* PtFeSi (space group Pnma, No. 62): r2SCAN meta-GGA largest atom-resolved magnetic moment 2.64 μ_B, μ0M 0.00 T, Fermi-level spin polarization magnitude 0.0 %, lowest energy among non-FM spin configurations, referenced to FM -17 meV per magnetic atom
* In2CsSbO6 (space group C2/m, No. 12): r2SCAN meta-GGA density 4.99 g/cm^3, formation energy with respect to competing phases 3 meV atom⁻¹, E_coh 4.28 eV per atom
* CoCrB (space group Pnma, No. 62): GGA-PBE formation enthalpy -0.33 eV per atom
* GaLi5Se4 (space group I-42m, No. 121): a learned potential, harmonic, on a structure that the potential relaxed and DFT didn't MLIP-predicted lowest ω_opt(Γ) (< 0 if imaginary) 96 cm-1, ω_max(Γ) (MLIP, no LO-TO splitting) 442 cm-1, lowest vibrational wavenumber among modes that double the unit cell (machine-learned force field, negative when imaginary) 41 cm-1, most negative phonon frequency (MLIP, 0 if no imaginary modes) 0 cm-1, highest phonon wavenumber calculated with a machine-learning force field 444 cm-1, first moment of the normalised phonon DOS from a machine-learned potential 234 cm-1
* MnCs3O4 (space group I-42m, No. 121): r²SCAN+U formation enthalpy -1.73 eV per atom
* SnPtLi3 (space group R3m, No. 160): r2SCAN meta-GGA formation enthalpy -0.59 eV per atom
* Cs2SrH4 (space group I4/mmm), start: HSE06: GW (G0W0@HSE06) calculated energy gap 5.60 eV
* Rh2UPa (space group F-43m, No. 216): r2SCAN meta-GGA formation enthalpy -0.66 eV per atom